Calculated properties

Ca$_4$PtIn in C2/c by r2SCAN → reflectance (450 nm) 55 %, reflectance (550 nm) 61 %, reflectance (633 nm) 63 %, reflectance (650 nm) 63 %
Be$_2$SnGeP$_4$ in I$\bar{4}$ by r2SCAN → field gradient Vzz (Sn) -0.147 ×10²¹ V/m², field gradient's asymmetry (Sn) 0.00, field gradient Vzz (Ge) 1.01 ×10²¹ V/m², field gradient's asymmetry (Ge) 0.00, quadrupole coupling size (Ge) 4.77 MHz, highest NQR line (Ge) 0.795 MHz
NaCuSe in P4/nmm by r2SCAN → electron density of states mass 0.13 m_e, effective density of conduction states at 300 K 1.1e+18 per cm³, distance to the next conduction band 2.20 eV, hole mass 0.75 m_e, hole density of states mass 2.2 m_e, effective density of valence states at 300 K 8.4e+19 per cm³
Ba$_5$La$_3$Se$_8$ in R$\bar{3}$m by r²SCAN+rVV10 → reflectance (450 nm) 13 %, reflectance (550 nm) 7 %, reflectance (633 nm) 6 %, reflectance (650 nm) 6 %